[r2SCAN meta-GGA] CaLa2Zn3 (space group P4/mmm): unit cell dimension a = 3.734 Å, lattice parameter c = 11.15 Å
[r2SCAN meta-GGA] MnGa2SbO8 (space group Cmmm), Si substituting for Ga, 1 in 4: unit cell dimension a = 6.276 Å, unit-cell parameter b = 6.401 Å, lattice parameter c = 5.911 Å, mean dopant–neighbour distance over the 6 closest atoms = 1.820 Å, change in average atomic volume = -2.937 %
[r2SCAN meta-GGA] Ca2MgPd4Sb3 (space group P-4m2), Cd substituting for Ca, 1 in 8: unit cell dimension a = 4.347 Å, lattice parameter c = 11.44 Å, mean dopant–neighbour distance over the 16 closest atoms = 3.465 Å, change in average atomic volume = -0.775 %
[HSE06 hybrid DFT] Tl2ZrBr6 (space group C2/m): unit cell dimension a = 13.18 Å, unit-cell parameter b = 7.594 Å, lattice parameter c = 7.807 Å, volumetric mass density = 5.089 g/cc, mean nearest-neighbour distance = 2.806 Å, ∠(a, c) of the conventional cell = 125.1 deg
[r2SCAN+D3(BJ)] YInSe3 (space group P3m1), Te on the Se site (next to 1 In), 1 out of 27: unit cell dimension a = 4.153 Å, lattice parameter c = 9.697 Å, ⟨dNN⟩ at the dopant site = 2.699 Å, change in average atomic volume = 0.726 %
[r2SCAN meta-GGA] Pb2ZrTiO6 (lead zirconate titanate 50/50) (space group Pmm2): unit cell dimension a = 4.031 Å, unit-cell parameter b = 7.977 Å, lattice parameter c = 4.296 Å
[r2SCAN meta-GGA] Pd2B (space group Pnnm), Ti on the Pd site, 1 out of 16: unit cell dimension a = 4.734 Å, unit-cell parameter b = 5.153 Å, lattice parameter c = 3.145 Å, mean dopant–neighbour distance over the 3 closest atoms = 2.277 Å, change in average atomic volume = 0.741 %
[r2SCAN meta-GGA] RuAl2 (space group I4/mmm), Ge substituting for Al, 1 in 32: unit cell dimension a = 3.128 Å, lattice parameter c = 8.420 Å, mean dopant–neighbour distance over the 14 closest atoms = 2.804 Å, change in average atomic volume = 0.084 %